Simulation summary

formula	case	method	remark	mean length of the bonds involved in the stretch [Å]	interatomic force constant along the bond axis, from the Cartesian Hessian [eV/Å²]
clean Si(001)-(2×1) surface	band of the Si-H stretch of SiH bonded to three Si (one mode per cell) at the reacting site after the step GeH4(g) → GeH3* + H* (at neighbouring atoms of two dimers in one row (bare Si and bare Ge)), 2.4 nm² cell	r2SCAN+rVV10	the product may have lower forms	1.494	15.9
amorphous SiO2 slab bearing 4.1 OH per square nanometer of surface	band of the symmetric C-H stretch of CH2 bonded to C and N (one mode per cell) at the reacting site after the step O-H* + O-Hf(NEtMe)3* → (O)2Hf(NEtMe)2* + HNEtMe (earlier: Hf(NEtMe)4 binds at O-H and loses NEtMe as HNEtMe), 1.5 nm² cell	r2SCAN+rVV10	one small patch, and a learned potential made the glass; the product may have lower forms	1.100	27.8